Simulation summary

Calculations on CF3COOH on an otherwise clean Cu(111) surface (undissociated, 1.14 molecules/nm²) with rev-vdW-DF2 yield a minimum O-Cu distance between adsorbate O and surface Cu of 2.18 angstrom.

With r²SCAN+rVV10, we obtain for SiMe3(OEt) adsorbed on bare Cu2O(111) (undissociated, 0.81 molecules/nm²) a minimum O-Cu distance between adsorbate O and surface Cu of 1.96 angstrom, a largest Si-O bond length change, adsorbed minus free molecule of 0.059 angstrom, a largest C-O bond length change, adsorbed minus free molecule of 0.043 angstrom and a largest Si-C bond length change, adsorbed minus free molecule of -0.014 angstrom.